Within r2SCAN+rVV10, orthorhombic CoGe₂Hf₃ [Pnma, orthorhombic] is found to have an average volume per atom of 17.5 Å3/atom. Within PET-OMat-S (machine-learned potential), cubic Ni₃PtSi₄Ta₄ [P-43m, cubic] is found to have an average volume per atom of 15.8 Å3/atom. Within DFT-r2SCAN, Mo4Cr [I4/m] is found to have an average volume per atom of 14.8 Å3/atom. Within MACE-MPA-0 (machine-learned potential), triclinic Co₂Ni₃Pt₂ [P-1, triclinic] is found to have an average volume per atom of 12.5 Å3/atom.